Formula; Space group; System; Functional; Result
CsAuTeS2; No. 12; -; r2SCAN+rVV10; "shear modulus 7 GPa; Young's modulus 18 GPa"
Pt4CuAg2Au5; No. 38; -; DFT-r2SCAN; net magnetic moment 0.0 μB/atom
CaY2HfSe6; No. 12; start: r²SCAN, carriers: electrons; G0W0 from r2SCAN; "electron mass by G0W0, in the lightest direction 0.39 mₑ; electron mass by G0W0, in the heaviest direction 1.59 mₑ; assured density-of-states mass of the electrons by G0W0 0.84 mₑ; complexity factor of the electrons by G0W0 1.8; assured complexity factor of the electrons by G0W0 1.4"
palladium disulfide; No. 15; (100) surface plane; r2SCAN+rVV10; ionization energy 5.5 eV
Cr8V3O18; No. 1; -; DFT-HSE06; "density 4.96 g/cm³; energy above competing phases 42 meV/atom"
CrB-type nickel monoboride; -; (111) surface plane, NM calculation; RPBE; surface energy 1.4 J/m2
Na3LiO2; No. 2; -; DFT-r2SCAN; "density 2.26 g/cm³; cohesive energy 3.22 eV/atom"
InBO2; No. 76; -; DFT-r2SCAN; "density 4.30 g/cm³; energy above competing phases 76 meV/atom; cohesive energy 5.50 eV/atom"